Calculated properties

Crystal	Symmetry	Case	Theory	Shear modulus G [GPa]	Young's modulus E [GPa]
YB8	R-3m	-	DFT (r2SCAN)	71	192
Pd<sub>2</sub>Sb	Pnma, no. 62	-	DFT (r2SCAN)	23	66
LaCoNiP2	I-4m2	-	DFT (r2SCAN)	64	163
V<sub>4</sub>Na<sub>2</sub>O<sub>11</sub>	C2/m, no. 12	-	r2SCAN+rVV10	38	98
FeGdSi<sub>2</sub>	Cmcm, no. 63	-	DFT (r2SCAN)	71	176
CoTa<sub>2</sub>B<sub>2</sub>	P4/mbm, no. 127	-	DFT-PBE	161.9	405
LaB3O6	P21	-	DFT (r2SCAN)	108	267
alpha-NaFeO2-type HfSrN<sub>2</sub>	-	-	DFT (r2SCAN)	123	297
TiFeH2	Cmmm	no spin	DFT-PBE	76	202
Fe<sub>2</sub>HfP<sub>2</sub>	I4/mmm, no. 139	-	DFT (r2SCAN)	133	336
Na<sub>4</sub>O<sub>3</sub>	C2/m, no. 12	-	DFT-PBE	24.4	62
Sn<sub>2</sub>AuCu	P-3m1, no. 164	-	DFT (r2SCAN)	33	88
Al<sub>2</sub>Pb<sub>6</sub>Ge<sub>6</sub>O<sub>21</sub>	P321, no. 150	-	r2SCAN+rVV10	33	81
Cr<sub>2</sub>La<sub>3</sub>N<sub>6</sub>	I4/mmm, no. 139	no spin	DFT (r2SCAN)	74	193